crystal & space group & system & functional & remark & result \\
\hline
excess B atom in non-crystalline Ti$_{37}$Al$_{27}$C$_{36}$ & - & relaxed from the largest voids, site-averaged & PBEsol on r²SCAN geometries & not checked against measurements; a learned potential made the glass; the glass settled further at some sites & formation energy in the B-rich limit (bulk B reference) -0.08 eV \\
extra Na atom in borophosphosilicate glass with 3 B and 2 P per 14 Si & - & q = +1, midgap Fermi level, mean over the most stable site in each supercell & DD-PBE0 on r²SCAN geometries & not checked against measurements; the glass is a bond-switching model & solution energy relative to a free Na atom -4.00 eV \\
CuAl2 & I4/mcm & Mn on Cu's site, rich limits set by the pure elements or spontaneous vacancies, ignoring other compounds & r²SCAN & not checked against measurements & heat of solution of bulk manganese at the Cu-rich limit 0.37 eV; heat of solution of bulk manganese at the Al-rich limit -0.11 eV \\
porous OSG (SiCOH) with CH3/Si = 2/3 (Si$_{27}$C$_{18}$O$_{45}$H$_{54}$ cell) & - & one CO molecule, lowest-energy interstitial site of one cell, centre 2.65 Å from the nearest pristine host atom, shortest contact with the host O···H 2.78 Å & rev-vdW-DF2 on r²SCAN+rVV10 geometries & not checked against measurements; the glass is a bond-switching model & dissolution energy (referenced to the free gas, negative if favorable) -0.21 eV \\
interstitial Mg in Si-rich a-SiN:H (13 at.% H) & - & q = +2, midgap Fermi level, mean over the most stable site in each supercell & PBEsol on r²SCAN geometries & not checked against measurements; the glass is a bond-switching model & formation energy in the Mg-rich limit (bulk Mg reference) 0.58 eV; solution energy relative to a free Mg atom -1.13 eV \\
cobalt interstitial in hydrogenated SiCN glass, 39 at.% hydrogen & - & q = +1, midgap Fermi level, mean over the most stable site in each supercell & PBEsol on r²SCAN geometries & not checked against measurements; the glass is a bond-switching model; the glass settled further in some cells & formation energy in the Co-rich limit (bulk Co reference) 2.74 eV; solution energy relative to a free Co atom -3.08 eV \\
excess Ge atom in non-crystalline SiO$_{2}$ & - & q = +3, midgap Fermi level, mean over the most stable site in each supercell & HSE06 on r²SCAN geometries & not checked against measurements; a learned potential made the glass; charge or spin leaves the guest in some cells; an electronic state is unsure; this method may prefer other sites & solution energy relative to a free Ge atom 4.11 eV \\
Ta2C & P-3m1 & Al on Ta's site, rich limits set by the pure elements or spontaneous vacancies, ignoring other compounds & r²SCAN & not checked against measurements & heat of solution of bulk aluminum at the Ta-rich limit 1.72 eV; heat of solution of bulk aluminum at the C-rich limit 0.62 eV \\